Computed values

Free carriers (electrons) in tetragonal Zr₂RuPtSb₂ (space group I4̄2d) was studied in HSE06 + spin-orbit coupling, where its Seebeck coefficient (1e+18 cm⁻³ doping, 300 K) equals -552 μV/K, its Seebeck coefficient (1e+19 cm⁻³ doping, 300 K) equals -356 μV/K, its Seebeck coefficient (1e+20 cm⁻³ doping, 300 K) equals -172 μV/K and its Seebeck coefficient (1e+21 cm⁻³ doping, 300 K) equals -55 μV/K.